(101) face of alpha-cristobalite SiO$_{2}$ with 2.4 O-bound trimethylsilyl groups and 2.4 OH groups per square nanometre, F atom (in C2HF3O2; bonded to C; one of 3 alike) of reacted CF3COOH (turned into C3H4F3O2 (with CH3 from the slab, on Si)), at a coverage of 0.61/nm²; PBEsol ΔSCF on r²SCAN+rVV10 geometries (remark: its lab check passed, but had no case like this; one of several forms of this termination; other products may be lower); F 1s XPS binding energy referred to the vacuum level of the surface before adsorption and calibrated to a single measured peak 692.97 eV
bare RuAl(110) surface, F atom (in C2H6FSi; bonded to Si, and to Ru of the surface) of reacted SiMe3F (split into C2H6FSi (on Ru) and CH3 (on Ru)), at a coverage of 1.00/nm²; r²SCAN ΔSCF on r²SCAN+rVV10 geometries (remark: its lab check passed, but had no case like this; other products may be lower); F 1s core-level binding energy (CLBE, Fermi-level reference, aligned to one measured peak) 685.11 eV
Mo(110), with half a layer of O in threefold hollows (2×1), F atom (in F3S; bonded to S; F-S 1.55 Å; one of 2 alike) of reacted SF6 (split into F3S (on O) and 3 × F (on Mo)), coverage 0.89 per nm²; r²SCAN ΔSCF on r²SCAN+rVV10 geometries (remark: its lab check passed, but had no case like this; other products may be lower); F 1s core-level binding energy (CLBE, Fermi-level reference, aligned to one measured peak) 687.35 eV
bare NiAl(110) surface, F atom (bonded to 2 Al of the surface; one of 2 alike) of reacted XeF2 (split into Xe (with no bond to the surface) and 2 × F (on Al)), at a coverage of 1.08/nm²; r²SCAN ΔSCF on r²SCAN+rVV10 geometries (remark: its lab check passed, but had no case like this; other products may be lower); F 1s core-level binding energy (CLBE, Fermi-level reference, aligned to one measured peak) 684.95 eV
clean (0001) surface of ruthenium, F atom (in F5Mo; bonded to Mo, and to Ru of the surface; F-Mo 2.11 Å, F-surface Ru 2.16 Å; one of 2 alike) of the adsorbed product of the step MoF6 → MoF5* + F*, at a coverage of 0.99/nm²; r²SCAN ΔSCF on r²SCAN+rVV10 geometries (remark: its lab check passed, but had no case like this; the product may have lower forms); F 1s core-level binding energy (CLBE, Fermi-level reference, aligned to one measured peak) 683.33 eV
clean (111) surface of copper, F atom (bonded to I, and to Cu of the surface; F-I 2.13 Å, F-surface Cu 2.12 Å; one of 2 alike) of intact adsorbed IF5, at a coverage of 1.14/nm²; RPBE ΔSCF on r²SCAN+rVV10 geometries (remark: its lab check passed, but had no case like this; partly dissociated, with a bond stretched by over 18%); F 1s core-level binding energy (CLBE, Fermi-level reference, aligned to one measured peak) 683.24 eV
Ir(111) with one fcc-bound O atom per four top-layer Ir atoms (2×2 periodicity), F atom (bonded to B, and to Ir of the surface) of intact adsorbed BF3, at a coverage of 0.98/nm²; PBEsol ΔSCF on r²SCAN+rVV10 geometries (remark: its lab check passed, but had no case like this; a bond of the surface opens); F 1s core-level binding energy (CLBE, Fermi-level reference, aligned to one measured peak) 684.42 eV
fluorinated m-HfO$_{2}$($\bar{1}$11) slab with 18.3 F atoms per nm² of surface, F atom (bonded to 2 Hf of the surface) of reacted F2 (split into 2 × F (on Hf)), at a coverage of 0.76/nm²; r²SCAN ΔSCF on r²SCAN+rVV10 geometries (remark: its lab check passed, but had no case like this; the surface is metastable, as it has a lower form; other products may be lower); F 1s XPS binding energy referred to the vacuum level of the surface before adsorption and calibrated to a single measured peak 692.68 eV
Si(100)-(2×1), with one OH and one H on each dimer, and every OH on the same side of the row, F atom (bonded to Si of the surface) of reacted NF3 (split into N (on Si) and 3 × F (on Si)), coverage 0.85 per nm²; r²SCAN ΔSCF on r²SCAN+rVV10 geometries (remark: other products may be lower); F 1s XPS binding energy referred to the vacuum level of the surface before adsorption and calibrated to a single measured peak 689.83 eV
fluorinated wurtzite ZnO(10-10), with 11.9 F per nm², surface F atom (bonded to 2 Zn; 0.6 Å below the surface's top heavy atom; one of 4 alike); HSE06 ΔSCF on r²SCAN+rVV10 geometries (remark: its lab check passed, but had no case like this; the surface is metastable, as it has a lower form); F 1s ionization potential (IP, relative to vacuum, aligned to one experimental line) 691.16 eV
hydroxylated monoclinic ZrO2(-111), with 4.5 bridging OH per nm², F atom (in C2F3O2; bonded to C; one of 2 alike) of reacted CF3COOH (split into C2F3O2 (on Zr) and H (on O)), coverage 0.75 per nm²; HSE06 ΔSCF on r²SCAN+rVV10 geometries (remark: its lab check passed, but had no case like this; other products may be lower); F 1s XPS binding energy referred to the vacuum level of the surface before adsorption and calibrated to a single measured peak 693.58 eV
SiO$_{2}$/Si(001) structure after nitridation, added F atom (bonded to 1 Si at 1.60 Å; 0.1 Å into the amorphous SiO2 from the interface) at a Si dangling bond (backed by three Si) with added F (charge 0; 0.6 Å into the Si from the interface) in a stack; PBEsol ΔSCF on HSE06 geometries (remark: atoms' shifts narrowly missed their lab check; one small model of the interface); F 1s peak position in binding energy (zero at the Si VBM, one-point experimental calibration) 685.37 eV
clean (110) surface of tungsten, F atom (in F5W; bonded to W) of the adsorbed product of the step WF6 → WF5* + F*, at a coverage of 0.88/nm²; PBEsol ΔSCF on r²SCAN+rVV10 geometries (remark: its lab check passed, but had no case like this; the product may have lower forms); F 1s core-level binding energy (CLBE, Fermi-level reference, aligned to one measured peak) 683.22 eV
bare AlN(10$\bar{1}$0) surface, F atom (bonded to W; F-W 1.82 Å; one of 2 alike) of intact adsorbed WF6, at a coverage of 1.08/nm²; HSE06 ΔSCF on r²SCAN+rVV10 geometries (remark: its lab check passed, but had no case like this; partly dissociated, with a bond stretched by over 18%; at best metastable, as a reacted form is lower; less sure, as electrons probably drifted into a level that the hole pulls down); F 1s XPS binding energy referred to the vacuum level of the surface before adsorption and calibrated to a single measured peak 691.07 eV
fluorinated (110) surface of rutile TiO$_{2}$ with 5.2 terminal and 5.2 bridging F atoms per nm², surface F atom (bonded to 2 Ti; 0.6 Å below the surface's top heavy atom; one of 6 alike); r²SCAN ΔSCF on r²SCAN+rVV10 geometries (remark: its lab check passed, but had no case like this; one of several forms of this termination; the surface is metastable, as it has a lower form); F 1s ionization potential (IP, relative to vacuum, aligned to one experimental line) 692.29 eV
amorphous Si2N2O with 1.7 NH2, 3.4 OH and 3.4 NH per nm², F atom (in C5HF6O2, which has no bond to the surface; bonded to C; one of 6 alike) of reacted hexafluoroacetylacetone (enol) (split into C5HF6O2 (with no bond to the surface) and H (on N)), at a coverage of 0.85/nm²; HSE06 ΔSCF on r²SCAN+rVV10 geometries (remark: its lab check passed, but had no case like this; one small patch, and a learned potential made the glass; the surface is metastable, as it has a lower form; other products may be lower); F 1s XPS binding energy referred to the vacuum level of the surface before adsorption and calibrated to a single measured peak 692.56 eV
gaseous hexafluoroacetylacetone (enol) (Hhfac), F atom (bonded to C; F-C 1.34 Å; one of 3 alike), isolated gas-phase molecule; RPBE ΔSCF on r²SCAN+rVV10 geometries; F 1s ionization potential (IP, relative to vacuum, aligned to one experimental line) 694.30 eV; E$_{B}$(F 1s) − E$_{B}$(F 1s, F bonded to H in HF gas) -0.01 eV
unpassivated germanium (100) in the p(2×2) tilted-dimer structure, F atom (bonded to Ge of the surface) of reacted NF3 (split into F2N (on Ge) and F (on Ge)), at a coverage of 0.78/nm²; r²SCAN ΔSCF on r²SCAN+rVV10 geometries (remark: other products may be lower); F 1s XPS binding energy referred to the vacuum level of the surface before adsorption and calibrated to a single measured peak 688.90 eV
F-terminated amorphous Al$_{2}$O$_{3}$ (7.2 F nm⁻²), surface F atom (bonded to Al, and to In of the adsorbate; 0.7 Å below the adsorbate-free surface's top heavy atom) beside intact adsorbed InMe3, at a coverage of 0.90/nm²; r²SCAN ΔSCF on r²SCAN+rVV10 geometries (remark: its lab check passed, but had no case like this; one small patch, and a learned potential made the glass; the surface is metastable, as it has a lower form; at best metastable, as a reacted form is lower; a bond of the surface opens); F 1s XPS binding energy referred to the vacuum level of the surface before adsorption and calibrated to a single measured peak 691.98 eV
bare C54-TiSi2(001), F atom (bonded to C; F-C 1.34 Å; one of 2 alike) of intact adsorbed hexafluoroacetylacetone (enol), coverage 0.64 per nm²; RPBE ΔSCF on r²SCAN+rVV10 geometries (remark: its lab check passed, but had no case like this; the thin slab distorts; the surface is metastable, as it has a lower form); F 1s core-level binding energy (CLBE, Fermi-level reference, aligned to one measured peak) 688.62 eV
clean (111) surface of rhodium, F atom (bonded to W, and to Rh of the surface; one of 3 alike) of intact adsorbed WF6, at a coverage of 1.01/nm²; PBEsol ΔSCF on r²SCAN+rVV10 geometries (remark: its lab check passed, but had no case like this); F 1s core-level binding energy (CLBE, Fermi-level reference, aligned to one measured peak) 683.47 eV
fluorinated β-Ga2O3(010), with 2.9 terminal F and 8.7 bridging F per nm², surface F atom (bonded to 2 Ga; 0.2 Å below the surface's top heavy atom; one of 4 alike); r²SCAN ΔSCF on r²SCAN+rVV10 geometries (remark: its lab check passed, but had no case like this; the surface is metastable, as it has a lower form); F 1s ionization potential (IP, relative to vacuum, aligned to one experimental line) 692.26 eV
bare TiN(100) surface, F atom (in C4F5; bonded to C, and to Ti of the surface) of reacted hexafluorobutadiene (split into C4F5 (on Ti) and F (on Ti)), at a coverage of 0.86/nm²; RPBE ΔSCF on r²SCAN+rVV10 geometries (remark: its lab check passed, but had no case like this; other products may be lower); F 1s core-level binding energy (CLBE, Fermi-level reference, aligned to one measured peak) 687.34 eV
gaseous iodine pentafluoride (IF5), F atom (bonded to I; F-I 1.89 Å; one of 4 alike), isolated gas-phase molecule; HSE06 ΔSCF on r²SCAN+rVV10 geometries; F 1s ionization potential (IP, relative to vacuum, aligned to one experimental line) 692.80 eV; E$_{B}$(F 1s) − E$_{B}$(F 1s, F bonded to H in HF gas) -1.51 eV
SiO$_{2}$ on strained Si$_{0.75}$Ge$_{0.25}$(001) lattice-matched in plane to Si, added F atom (bonded to 1 Si at 1.59 Å; 5.9 Å into the amorphous SiO2 from the interface) at an O vacancy with added F (charge -1; 3.8 Å into the amorphous SiO2 from the interface) in a stack; r²SCAN ΔSCF on HSE06 geometries (remark: atoms' shifts narrowly missed their lab check; one small model of the interface; the alloy is an ordered stand-in); F 1s BE referenced to the Si$_{0.75}$Ge$_{0.25}$ VBM (calibrated to a single experimental peak) 686.46 eV
gaseous tetrafluoroethylene (C2F4), F atom (bonded to C; one of 4 alike), isolated gas-phase molecule; PBEsol ΔSCF on r²SCAN+rVV10 geometries; F 1s ionization potential (IP, relative to vacuum, aligned to one experimental line) 694.87 eV; E$_{B}$(F 1s) − E$_{B}$(F 1s, F bonded to H in HF gas) 0.56 eV
gaseous bromine trifluoride (BrF3), F atom (bonded to Br; F-Br 1.74 Å), isolated gas-phase molecule; RPBE ΔSCF on r²SCAN+rVV10 geometries; F 1s ionization potential (IP, relative to vacuum, aligned to one experimental line) 693.63 eV; E$_{B}$(F 1s) − E$_{B}$(F 1s, F bonded to H in HF gas) -0.68 eV
bare InP(110) surface, F atom (bonded to In of the surface) of reacted F2 (split into F (on P) and F (on In)), at a coverage of 0.68/nm²; r²SCAN ΔSCF on r²SCAN+rVV10 geometries (remark: its lab check passed, but had no case like this; other products may be lower); F 1s XPS binding energy referred to the vacuum level of the surface before adsorption and calibrated to a single measured peak 687.40 eV
pristine CoSi$_{2}$(111) terminated by a complete Si–Co–Si triple layer, F atom (in BF2; bonded to B; one of 2 alike) of reacted BF3 (split into BF2 (on Co) and F (on Si)), at a coverage of 0.91/nm²; PBEsol ΔSCF on r²SCAN+rVV10 geometries (remark: its lab check passed, but had no case like this; other products may be lower); F 1s core-level binding energy (CLBE, Fermi-level reference, aligned to one measured peak) 685.53 eV
distorted cubic TaN(100) without adsorbates, F atom (bonded to Ta of the surface; one of 2 alike) of reacted F2 (split into 2 × F (on Ta)), at a coverage of 0.65/nm²; RPBE ΔSCF on r²SCAN+rVV10 geometries (remark: its lab check passed, but had no case like this; the thin slab distorts; the surface is metastable, as it has a lower form; the slab is probably too thin, so it may be 0.4 eV off; other products may be lower); F 1s core-level binding energy (CLBE, Fermi-level reference, aligned to one measured peak) 684.18 eV
pristine surface of amorphous InGaZnO$_{4}$, F atom (bonded to Zn of the surface) of intact adsorbed ClF3, at a coverage of 0.86/nm²; PBEsol ΔSCF on r²SCAN+rVV10 geometries (remark: its lab check passed, but had no case like this; one small patch, and a learned potential made the glass; partly dissociated, with a bond stretched by over 18%; at best metastable, as a reacted form is lower); F 1s XPS binding energy referred to the vacuum level of the surface before adsorption and calibrated to a single measured peak 689.76 eV
GaN(0001) with 0.75 F per top-layer Ga atom, surface F atom (bonded to 2 Ga; 0.5 Å below the surface's top heavy atom; one of 6 alike); PBEsol ΔSCF on r²SCAN+rVV10 geometries (remark: its lab check passed, but had no case like this; the slab has an unscreened polarization field); F 1s ionization potential (IP, relative to vacuum, aligned to one experimental line) 691.24 eV